| Crystal | Space group | System | Theory | Remark | Result |
|---|---|---|---|---|---|
| Nb on Zr's site in amorphous Cu50Zr50 | - | mean over sites | RPBE on r²SCAN geometries | not checked against measurements; a learned potential made the glass; only 1 site gave a value | substitution energy (against bulk Nb and bulk Zr) 0.63 eV |
| germanium diffusion in the Rh lattice | - | - | PBEsol | the same calculation in r2SCAN missed its lab check | activation energy including any defect formation 3.45 eV |
| F-adlayer-covered stepped Ir(211) | - | fluorine coverage 5.5 nm⁻² | r²SCAN+rVV10 on rescaled rev-vdW-DF2 geometries | the same calculation in rev-vdW-DF2 missed its lab check on pure metals | mean adsorption energy per F atom (F taken from gaseous HF minus ½ H2, negative if exothermic) -0.29 eV |
| shorted MIM capacitor with a wurtzite AlN(0001) dielectric and Pt(111) electrodes | - | 8 cation planes thick, fcc Pt strained to fit the film, abrupt single-domain model, with 1 N removed and 1 O added for each outermost cation at its top interface, polarized toward the top interface | PBEsol on r²SCAN+rVV10 geometries | not checked against measurements; an electrode reconstructed; an electrode reconstructed in the reference capacitor; includes any change in the interface's reconstruction | energy change from the stoichiometric interface (relative to N2 and O2 at 0 K, uncorrected) -2.44 eV per N replaced |
| a-In-Ga-O (cation ratio In:Ga = 1:2) | - | Ga atom (bonded to 5 O; 3.58 Å from the defect) at interstitial H (charge -1; as H on metal; nearest metals Ga at 1.7 Å, Ga at 1.9 Å, In at 3.3 Å, Ga at 3.4 Å and Ga at 3.4 Å) | r2SCAN | not checked against measurements; a learned potential made the glass; usually not the lowest form at this charge; without the cell's charged background, about 0.2 eV higher per unit of positive charge; with the core hole its sign may differ | initial-state Ga 1s binding-energy shift (relative to its element's mean in the defect-free film) 0.14 eV; initial-state Ga 1s binding-energy shift (relative to the same atom without the defect) 0.01 eV |
| inward diffusion of S at the Pd(111) surface | - | 1.7 S atoms/nm², from its most stable site on the surface to that up to 2.15 Å deep | RPBE + harmonic transition-state theory on rescaled rev-vdW-DF2 geometries and vibrations | not checked against measurements | log10 of the rate constant in s⁻¹ (200 °C) -2.9; log10 of the rate constant in s⁻¹ (300 °C) -0.2; log10 of the rate constant in s⁻¹ (400 °C) 1.7 |
| anatase (titanium dioxide) | - | Ti-site Y paired with Ti-site Y, charge -1, spin 1/2, about C1 symmetry, nucleus: O with 3 Ti at 1.91 to 1.99 Å, 2.6 Å from the atom with the most spin | r²SCAN on HSE06 geometries | in a test radical the isotropic part was over 25% off the all-electron value | isotropic ¹⁷O hyperfine coupling a -15.6 MHz; axial ¹⁷O hyperfine coupling b (A∥ = a + 2b) -9.68 MHz |
| β-Si3N4(0001) with 6.0 OH and 6.0 NH per nm² | - | band of the bend of NH bonded to two Si (mixed with the antisymmetric Si-N stretch of NH bonded to two Si; one mode per cell) at the reacting site after the step O-H* + SiMe3(NMe2) → O-SiMe3* + HNMe2, 1.5 nm² cell | PBEsol | such values missed their lab check in r2SCAN+rVV10; the product may have lower forms | harmonic wavenumber 1137 cm-1 |
| a-In–Ga–Zn–O with cation ratio In:Ga:Zn = 2:1:2 | - | Ga atom (neighbours O at 1.85, 1.85 and 1.86 Å; H at 1.61 Å; nearest metal In at 3.03 Å; 1.61 Å from the defect) at an O vacancy holding one H (charge +1; as H on metal; the missing O was bonded to 2 Ga and 1 Zn; nearest metals Ga at 1.7 Å, Zn at 2.1 Å, Ga at 2.8 Å, Zn at 2.9 Å and In at 3.4 Å) | LAK on r²SCAN geometries | such values missed their lab check; a learned potential made the glass; includes a lasting rearrangement of the glass | quadrupole coupling C_Q of ⁷¹Ga -7.3 MHz; field-gradient asymmetry η 0.65 |
| hafnium diboride | #191 | Cr diffusing by the vacancy mechanism, replacing hafnium, with a hafnium-site vacancy as its partner | PBEsol on r²SCAN geometries | - | magnetic moment of Cr (in the lowest state) 1.10 μB |
| zirconium silicate | #141 | Zr-site Y, charge +1, spin 1, about C1 symmetry, nucleus: O with 1 Si at 1.66 Å and 2 Zr at 2.22 to 2.28 Å, 2.45 Å from the atom with the most spin | HSE06 | - | principal ¹⁷O hyperfine value (smallest in size) 4.08 MHz; principal ¹⁷O hyperfine value (middle in size) 4.65 MHz; principal ¹⁷O hyperfine value (largest in size) -67.6 MHz; core-polarization part of the isotropic ¹⁷O hyperfine coupling 20.3 MHz |
| HCl on Al₃Ta(110) with Al termination and an Cl precoverage of 8.6 per nm² | - | periodic surface cell of 1.4 square nanometres | RPBE//rev-vdW-DF2 | the same calculation in rev-vdW-DF2 missed its lab check on clean surfaces; the surface itself rearranges; the layer has a lower arrangement that the search missed; may include a further rebuilding of the surface | adsorption energy (negative if bound) 0.02 eV; change in adsorption energy from the clean surface (positive if weaker) 0.07 eV |
| freestanding ZrO₂ membrane with (011) faces and 8 cation layers, derived from the centrosymmetric Pbcn polymorph | - | indices based on a 5.0 × 5.6 × 5.2 Å unit cell, bare surfaces | r²SCAN+rVV10 | not checked against measurements; the Pbcn crystal isn't quite a minimum; it may have no barrier to the lower form; only metastable | surface stress along the cell's 5.03 Å edge (positive if tensile) -1.84 N/m; surface stress perpendicular to the cell's 5.03 Å edge (positive if tensile) -1.56 N/m; magnitude of the shear surface stress along the cell's 5.03 Å edge 1.51 N/m |
| rock-salt tantalum carbide | - | diffusion of Ta-site W via Ta vacancies, path: the lowest for long-range travel | r2SCAN | not checked against measurements | migration barrier 5.00 eV |
| Cs single atom + V_Se(top) + V_Se(bottom), nearest pair, in free-standing 1T-PtSe₂ monolayer | - | - | HSE06+rVV10 on r²SCAN+rVV10 geometries | not checked against measurements | barrier to pass through the sheet from where it lands 3.37 eV |
| t-ZrO₂:Al (P42/nmc) with 12.5% Al on the cation sublattice and 3.12% charge-compensating V_O on the O sublattice | - | Zr₂₈Al₄O₆₂ SQS supercell, one configuration, matched to the polar phase's (111) plane at +2% biaxial strain, own lowest-energy orientation | PBEsol | the same calculation in r2SCAN+rVV10 missed its lab check; the tetragonal cell is distorted, and is tetragonal only on average | mean static permittivity (at fixed strain) 30.1; static permittivity normal to the film (at fixed strain, with its fourfold axis at about 55° to the film's normal) 29.7; lowest principal static permittivity (at fixed strain) 21.2; middle principal static permittivity (at fixed strain) 33.6; highest principal static permittivity (at fixed strain) 35.6 |
| W atom occupying an Mo site in amorphous Mo₂C | - | mean across local environments, one per site | PBEsol on r²SCAN geometries | not checked against measurements; a learned potential made the glass; sites were chosen for an easy hop of the host's atom | binding energy to a neighbouring Mo vacancy (positive if they attract) -0.02 eV; barrier to hop into a neighbouring Mo vacancy 0.93 eV; activation energy of the vacancy hop relative to Mo's own (barrier difference less binding) 0.15 eV |
| HCl* + O* → OH* + Cl* on Ni(111) | - | - | RPBE//rev-vdW-DF2 | the path may rise further; only an estimate, as no saddle converged | activation barrier from the separately adsorbed reactants 0.03 eV |
| P63mc GaN containing 2.7×10²¹ cm⁻³ of Hf_Ga substitutional defects (6.25% of Ga sites) | - | non-SOC calculation, ordered array of neutral impurities, host at its undoped r2SCAN lattice constants | r2SCAN | the same calculation in HSE06 missed its lab check; the mass is rough, as the band is strongly mixed | optical effective mass of the electrons 0.743 m_e; unscreened plasma energy 2.26 eV |
| gaseous Ti(OMe)3 | - | name: trimethoxotitanium | binary-encounter-Bethe (BEB) theory on G0W0 levels//ωB97X-D3(BJ) | not checked against measurements | electron-impact ionization rate coefficient (Maxwellian electrons, kT = 2 eV) 5.8e-16 m³/s; electron-impact ionization rate coefficient (Maxwellian electrons, kT = 3 eV) 4.1e-15 m³/s; electron-impact ionization rate coefficient (Maxwellian electrons, kT = 5 eV) 2.5e-14 m³/s; electron-impact ionization rate coefficient (Maxwellian electrons, kT = 10 eV) 1.3e-13 m³/s |
| HfZrO4 | Pc | La on Hf's site next to N on O's site, polar orthorhombic phase, Hf and Zr in alternate (001) planes, charge 0, on the O site with 2 Hf at 2.12 to 2.24 Å and 2 Zr at 2.15 to 2.26 Å, atom: O with 2 Zr at 2.12 to 2.25 Å, 1 Hf at 2.16 Å and 1 La at 2.44 Å, 2.4 Å from the defect | r2SCAN | - | Bader charge of O (ground state) -1.35 e; change in the Bader charge of O (from the perfect crystal) -0.01 e |
| gaseous PdCp(NH2) | - | name: amido(cyclopentadienyl)palladium | binary-encounter-Bethe (BEB) theory on G0W0 levels//ωB97X-D3(BJ) | not checked against measurements | electron-impact ionization rate coefficient (Maxwellian electrons, kT = 2 eV) 1.2e-15 m³/s; electron-impact ionization rate coefficient (Maxwellian electrons, kT = 3 eV) 7.5e-15 m³/s; electron-impact ionization rate coefficient (Maxwellian electrons, kT = 5 eV) 3.9e-14 m³/s; electron-impact ionization rate coefficient (Maxwellian electrons, kT = 10 eV) 1.7e-13 m³/s |
| β-ZrF₄ (100) surface | - | ligand transfer F* + HBr → Br* + HF, which hands Br to a top Zr atom (originally bonded to 6 F), in-plane supercell area: 1.54 nm2 | rev-vdW-DF2//r²SCAN+rVV10 | r2SCAN+rVV10 missed its lab check on barriers; a barrierless path may exist | activation barrier (from the adsorbed state) 0.53 eV; transition-state energy (relative to the separated reactants) 0.07 eV; reverse barrier (from the adsorbed products) 0.16 eV |
| wurtzite AlN | P63mc | Be on Al's site next to Ti on Al's site, charge +1, spin 1/2, about Cs symmetry, nucleus: Ti with 4 N at 1.91 Å, part of the defect, 5.0 Å from the atom with the most spin | PBEsol on HSE06 geometries | transition-metal guests' couplings missed their lab check | isotropic ⁴⁷Ti hyperfine coupling a -2.13 MHz; axial ⁴⁷Ti hyperfine coupling b (A∥ = a + 2b) -0.18 MHz |
| p(2×1)-O/Mo(110) with O at 0.5 ML in 3-fold hollow sites | - | one impact of a neutral 25 eV Xe atom, normal incidence at 0 K, aimed 0.1 Å off the highest Mo, the path missing an O 1.1 Å above the top by 1.77 Å and a second O 1.1 Å above the top by 1.78 Å | r²SCAN molecular dynamics | one trajectory, not a mean | kinetic energy of the atoms that stay (at the run's end, after 678 fs) 5.04 eV; gain in potential energy (at the run's end, after 678 fs) 5.87 eV; energy carried off by the damping that stands for the surrounding solid (at the run's end, after 678 fs) 12.61 eV |
| amorphous Ga-Zn oxide (Ga:Zn = 1:1) | - | O atom (bonded to 1 Ga and 2 Zn at 1.84 to 1.99 Å), defect-free, quenched sample 7 | HSE06 on r²SCAN geometries | such values missed their lab check; a learned potential made the glass | quadrupole coupling C_Q of ¹⁷O 4.52 MHz |
| pre-reactive complex for gas-phase ligand exchange between ScHCl₂ and SiH₄ to form ScH₂Cl and SiH₃Cl | - | S = 0 | ωB97X-D3(BJ) | - | Si-Cl distance (bond that the reaction forms) 4.09 Å; Si-Cl Mayer bond order (bond that the reaction forms) 0.00 |
| polar o-HfO₂ with 6.25% of the cations replaced by Ca and 3.12% of the O sites left vacant as compensation | - | (111) film with εxx = εyy = +2% in the film plane, one Hf₃₀Ca₂O₆₂ SQS supercell, all polar units switched together via the tetragonal phase | r2SCAN | not checked against measurements; the tetragonal structure is distorted | switching barrier 37.5 meV per formula unit; energy of the reversed state relative to the start, with the dopants left in place 31.9 meV per formula unit; spontaneous polarization (half the charge switched along c) 36.8 μC/cm² |
| hafnia | - | O recoil, monoclinic baddeleyite, a < b < c, β = 99°, PKA coordinated by 3 Hf, 192-atom supercell at 0 K, recoil direction about 3° from [001] and 69° from the direction to a bonded neighbor, impact parameter 1.0 Å to the O atom 2.6 Å ahead, single trajectory at a PKA energy of 24.8 eV | r²SCAN molecular dynamics | may be off, as a trajectory didn't conserve energy well | potential energy over the perfect crystal's (at 311.49 fs) 13.20 eV; potential energy over the perfect crystal's (at 468.99 fs) 11.07 eV; potential energy over the perfect crystal's (at 701.48 fs) 8.69 eV |
| hydrogen interstitial defect in amorphous In-Ga-Zn oxide of metal composition In:Ga:Zn = 1:1:2 | - | per-site values, averaged | r²SCAN + transition-state theory | a learned potential made the glass; not checked against measurements; leaves out hops that are too fast for the theory, which lowers the mean | log10 of the lowest-barrier hop's rate per second (charge +1, the proton moves to another O, at 400 °C) 8.3 |
| a-In-Ga-O (cation ratio In:Ga = 1:5) | - | O atom (bonded to 4 Ga; 2.84 Å from the defect) at an O vacancy holding one H (charge -1; as H on metal; the missing O was bonded to 1 In and 2 Ga; nearest metals Ga at 1.4 Å, Ga at 1.6 Å, In at 2.4 Å, Ga at 2.9 Å and Ga at 3.4 Å) | r2SCAN | such values missed their lab check; a learned potential made the glass; metals trap two of the electrons, and in HSE06 such forms are almost never as stable as charge +1 | quadrupole coupling C_Q of ¹⁷O 2.03 MHz; field-gradient asymmetry η 0.71 |
| (100) silicon with a 2×1 dimer reconstruction and every dimer atom singly H-terminated | - | etch step (*Si)2SiBr2 → the surface without it + SiBr2(g) (SiBr2 leaving; once the site has reacted with 1 HBr), lateral cell size: 1.18 nm² | r²SCAN+rVV10 | the saddle covers only part of the step | Si-Si distance at the transition state (a bond that the reaction breaks, shorter of two) 2.40 Å; Si-Si distance at the transition state (a bond that the reaction breaks, longer of two) 3.49 Å |